Computed values

Within DFT-PBEsol, a (10-11)-cut slab of Co6V7 (about 8 Å thick, with Rh for the outermost Co) (remark: doubtful: the cells may differ in a second way, such as a distortion that only some of them made, so their differences needn't come from the stated change) is found to have a magnetization M of 0.22 μB/atom.
The (001) face of BiPtSe [P2_13] (6.4 Å film) was studied in HISS, where its calculated min. direct gap equals 0.871 eV.
A neutral silver monovacancy in CuAgBa2Te2F2 [P-4m2] (32-atom cell) was studied in DFT-PBEsol, where its calculated maximum gap around the Fermi energy equals 1.358 eV and its calculated energy gap between occupied and unoccupied states equals 0.000 eV.
SnPtRuSc [I-4m2] was studied in vdW-DF3-opt1, where its density of states N(E) averaged over approximately EF ± 0.2 eV equals 0.272 states/eV per atom and its Fermi velocity averaged over the Fermi surface equals 7.178 10⁵ m/s.
Within HISS, the (110) surface of RbScO2 [I-42d] (4.2 Å film) is found to have an electron affinity (EA) of 1.29 eV.
Within DFT-HSE06, the (110) face of SnSTe [Imma] (8.3 Å film) (remark: doubtful: it includes the strain energy of another functional's geometry) is found to have a specific surface energy of 0.13 J/m^2.
Within DFT-r2SCAN, Pb7SSe4Te2 [C2/m] is found to have a unit cell dimension a of 7.656 Å, a cell parameter along the b axis of 4.419 Å and a c lattice constant of 25.37 Å.
Within r2SCAN+rVV10, a neutral indium monovacancy in InNiZrLi [F-43m] (32-atom cell) is found to have a total spin moment ms of the cell of 1.074 Bohr magnetons and a highest spin moment of any atom of 0.119 Bohr magnetons.
A free-standing 2D crystal of AgScP2Se6 [P-31c] (3 layers) was studied in r2SCAN+D3(BJ)-ATM, where its cleavage energy Ecl equals 0.25 J/m^2.
A neutral tungsten monovacancy (next to 4 S and 2 Te) in a sheet of W2NbS5Te (27-atom cell) was studied in DFT-r2SCAN, where its distance between the outermost atomic planes equals 3.811 Å, its average outward relaxation of the first-neighbor shell around the defect equals 0.003 Å and its maximum atomic displacement in the host lattice equals 0.298 Å.
A neutral Cu vacancy (10-fold site) in CaCu6Sb4 [P3] (33-atom cell) was studied in DFT-r2SCAN, where its average outward relaxation of the first-neighbor shell around the defect equals -0.028 Å and its maximum atomic displacement in the host lattice equals 0.064 Å.
Al10Cu2MoFeLa2 [C2] was studied in SevenNet-l3i5 (machine-learned potential), where its cell volume per atom equals 18.2 Å³/atom.
The (11-20) face of PdYAs [P6_3mc] (4.3 Å film) was studied in SevenNet-0 (machine-learned potential), where its specific surface energy equals 1.14 J/m^2.
Lutetium replacing yttrium in 3R-CuYO2 (1 in 7) was studied in DFT-r2SCAN, where its unit cell dimension a equals 3.517 Å, its c lattice constant equals 17.07 Å, its mean dopant–neighbour distance over the 6 closest atoms equals 2.245 Å and its volume change per atom equals -0.682 %.
Within DFT-r2SCAN, the (110) surface of Ba2Ir3O8 [C2/m] (11.1 Å film) is found to have a specific surface energy of 0.81 J/m^2.
Within DFT-r2SCAN, scandium replacing zinc in ordered chalcopyrite SnZnP2 (1 in 10) is found to have a unit cell dimension a of 5.688 Å, a c lattice constant of 11.38 Å, a mean dopant–neighbour distance over the 4 closest atoms of 2.542 Å and a volume change per atom of 1.850 %.
Iridium replacing selenium (site 2 of 2) in β-SeO2 [Pmc2_1] (1 in 8) was studied in DFT (LDA) (remark: doubtful: it includes the strain energy of another functional's geometry), where its substitution energy E_sub equals 2.65 eV.
Within rVV10, a sheet of In2Te3 [P1] (1 layer) is found to have an ionization energy of 5.14 eV.
Within DFT (LDA), Ag5Au7 [C2/m] (remark: doubtful: it includes the strain energy of another functional's geometry) is found to have an E_f of -0.02 eV atom⁻¹.
Tungsten replacing niobium in NbB3 [C2/c] (25% W) was studied in rev-vdW-DF2, where its density of states N(E) averaged over approximately EF ± 0.4 eV equals 0.262 states/eV per atom.
Within HSE06+D3, a sheet of LiAlP2S6 [C2/c] (2 layers) is found to have a calculated min. direct gap of 4.030 eV.
Within DFT-PBEsol, vanadium replacing sulfur in CrKS2O8 [P-3] (1 in 6) is found to have a total spin moment ms of the cell of 8 Bohr magnetons and a highest spin moment of any atom of 2.129 Bohr magnetons.
Within DFT-r2SCAN, a (110)-cut slab of Ru3MoSi2 (about 8 Å thick (on the ordered crystal's own axes), with Co for the outermost Ru) is found to have a density of states N(E) averaged over approximately EF ± 0.2 eV of 0.587 states/eV per atom.
Zinc replacing tungsten in 2H-WS2 (1 in 8) was studied in r2SCAN+D3(BJ), where its unit cell dimension a equals 3.208 Å, its c lattice constant equals 12.27 Å, its mean dopant–neighbour distance over the 6 closest atoms equals 2.456 Å and its volume change per atom equals 1.451 %.
Tungsten replacing nickel in Cr3Si-type NiV3 (1 in 8) was studied in OFR2, where its density of states N(E) averaged over approximately EF ± 0.4 eV equals 1.204 states/eV per atom.
NiCu2Al [I-4m2] was studied in MACE-MPA-0 (machine-learned potential), where its E_f equals -0.28 eV atom⁻¹.
Within DFT-HSE06, Cu3Ag3P2S8 [P1] is found to have a unit cell dimension a of 6.296 Å, a cell parameter along the b axis of 6.428 Å and a c lattice constant of 7.756 Å.
Within DFT-r2SCAN, manganese replacing chromium in AlCr4V [F-43m] (1 in 16) is found to have a unit cell dimension a of 6.666 Å, a mean dopant–neighbour distance over the 6 closest atoms of 2.352 Å and a volume change per atom of -0.413 %.
P substituting for Te in AgHg2GaTe4 [I-42m] (1 in 16) was studied in DFT-r2SCAN, where its substitution energy E_sub equals 1.00 eV.
TiHf5N6 [P-6m2] was studied in DFT-r2SCAN, where its density of states N(E) averaged over approximately EF ± 0.4 eV equals 0.242 states/eV per atom.
Within TM, the (100) face of Pd6MnV2 [C2/m] (8.1 Å film) is found to have a magnetization M of 0.88 μB/atom.
A neutral rhodium-on-silicon antisite defect in Rh2MgSi [P4/mmm] (32-atom cell) was studied in rSCAN, where its density of states N(E) averaged over approximately EF ± 0.4 eV equals 0.378 states/eV per atom.